Ag₂TeI₄ (100) [I4/m, #87], t_film = 8.0 Å
functional: N12-SX
calculated band gap: 2.23 eV